Simulation summary

## PbCdBr₂I₂ [#12], atomically thin sheet, 4 layers
PBEsol+D3(BJ) results
VBM depth below vacuum: 6.25 eV

## HfCo2Ga [Fm-3m], neutral Co-on-Ga antisite, 32-atom cell
LDA results
DOS near EF (about ±0.4 eV): 0.842 states/eV per atom
spin polarization P close to the Fermi level: 17.94 %
total spin moment ms of the cell: 1.784 μ_B
maximum spin magnetic moment on a single atom: 1.101 μ_B

## Ti₂AlN [#194], (101̄0) surface plane, 10.3 Å film
HSE06 results
calculated energy band gap: 0.00 eV
experiment: bulk Ti2AlN (MAX phase, P63/mmc): band gap 0 eV (a metal, no gap)

## Zr₅SnGe₂ [#69], substitutional zinc impurity at the tin site (Zn_Sn), 1 in 4
PBEsol results
DOS near EF (about ±0.4 eV): 0.976 states/eV per atom

## Sc4TiO4Se4 [C2/m], (001) surface, 16.2 Å film
HSE06 results
remark: doubtful: it includes the strain energy of another functional's geometry
specific surface energy: 0.80 J m-2

## InGa₂AlO₆ [#148], (112̄0) surface plane, 5.2 Å film
PBEsol results
calculated direct band gap: 2.095 eV

## TeAsI [#11], atomically thin sheet, 2 layers
r2SCAN+D3(BJ) results
VBM depth below vacuum: 5.59 eV

## Au2Sn3 [R-3c], (10-10) surface, 8.4 Å film
AM05 results
remark: doubtful: it includes the strain energy of another functional's geometry
specific surface energy: 0.44 J m-2

## Ni₂Cu [#141], (001) surface plane, 10.5 Å film
MACE-MPA-0 (machine-learned potential) results
specific surface energy: 1.92 J m-2

## CsScCdCl6 [P312]
PBEsol results
ΔEf: -1.85 eV/atom

## HfNb₂MoC₄ [#12]
r²SCAN results
unit-cell parameter a: 10.50 Å
b lattice parameter: 3.166 Å
unit-cell parameter c: 5.516 Å
ρ: 9.348 g cm⁻³
avg. NN distance rNN: 2.213 Å
cell angle beta (conventional cell): 99.99 degrees

## LaZnPS [#166], (112̄0) surface plane, 4.3 Å film
HSE06 results
specific surface energy: 0.48 J m-2

## Pb₂BiBr [#166]
PET-MAD-S 1.6 (machine-learned potential) results
volume per atom: 35.7 A^3/atom

## Sc4Ir2CuAgAl8 [Cm]
PBEsol results
calculated energy band gap: 0.00 eV

## BaPbCl4 [P4/mmm]
rSCAN results
electron effective mass m*: 0.46 m_e

## InClBr₂ [#5]
HSE06+D3 results
calculated direct band gap: 4.207 eV

## YCuAl₂ [#12], neutral vacancy on the copper sublattice (V_Cu) (site 1 of 2), 36-atom cell, from the pure elements
r²SCAN results
ΔEf: 1.82 eV

## BaFe₂H₆ [#191]
r²SCAN results
ΔEf: -0.26 eV/atom

## TaRh [P4/mmm], (101) surface, 18.2 Å film
MVS results
electron work function: 4.44 eV

## CsLiCl2 [P4/nmm]
HSE06 results
calculated direct band gap: 6.619 eV

## SrCaPd₆Ga [#8]
r2SCAN+rVV10 results
ΔEf: -0.63 eV/atom

## Rb₂AgRhCl₆, thin (101̄0)-oriented layer, about 12 Å thick (on the ordered crystal's own axes), with Cs for the outermost Rb
PBEsol results
avg. NN distance rNN: 2.574 Å
separation of the outermost nuclei along the surface normal: 9.782 Å
nearest-neighbor distance between a substituted site and the rest of the film: 3.366 Å

## Ti₆Ir₇Al₁₆ [#225], substitutional mercury impurity at the aluminum site (Hg_Al) (13-fold site), 1 in 16
TM results
DOS near EF (about ±0.4 eV): 0.580 states/eV per atom

## ZrTi₄Ir [#12], (100) surface plane, 16.1 Å film
LDA results
remark: doubtful: it includes the strain energy of another functional's geometry
specific surface energy: 2.48 J m-2

## Y₃Rh₂Ag [#123]
r²SCAN results
ΔEf: -0.72 eV/atom

## LaScO₄ [#8]
HSE06 results
threshold energy for strong absorption (10 per micrometer): 5.558 eV
reflectance at 589 nm: 11.82 %
RI at 589 nm: 2.048
imaginary refractive index (589 nm): 0.000
RI at 193 nm: 2.775
imaginary refractive index (193 nm): 0.488

## YMn₂GeSi, thin (100)-oriented layer, about 8 Å thick, with Fe for the outermost Mn
PBEsol results
DOS near EF (about ±0.2 eV): 0.708 states/eV per atom
spin polarization P close to the Fermi level: -18.05 %
maximum spin magnetic moment on a single atom: 1.877 μ_B

## Sc₃TaPt₁₂ [#123], neutral oxygen interstitial (Oᵢ), 32-atom cell, from the pure elements
r²SCAN results
ΔEf: 1.00 eV

## MnAlSi [#107]
SevenNet-0 (machine-learned potential) results
single-crystal elastic constant C44: 89.65 GPa
isotropic Poisson ratio (VRH): 0.346
polycrystalline P-wave velocity: 6.853 km/s
transverse elastic wave velocity in the polycrystal: 3.321 km/s
ΘD (elastic): 481.3 K

## K₃Na₃AsP₂H₃ [#146]
PBEsol results
directionally averaged hole effective mass (harmonic mean): 0.967 m_e
G_VRH: 9.09 GPa
VRH-averaged elastic modulus E: 23.35 GPa
largest normal-mode wavenumber at the simulation cell's Brillouin-zone center: 2143 cm^-1
mixing energy relative to KNaPH and KNaAsH in the P3m1 structure: 0.713 meV/atom
isotropic Poisson ratio (VRH): 0.284

## Mo2SeTe3 [Pm]
rVV10 results
DOS near EF (about ±0.2 eV): 0.335 states/eV per atom
G_VRH: 19.99 GPa
VRH-averaged elastic modulus E: 51.49 GPa
isotropic Poisson ratio (VRH): 0.288

## Ba₃Mg₂ [#123], (101) surface plane, 8.4 Å film
PBEsol results
remark: doubtful
DOS near EF (about ±0.2 eV): 1.288 states/eV per atom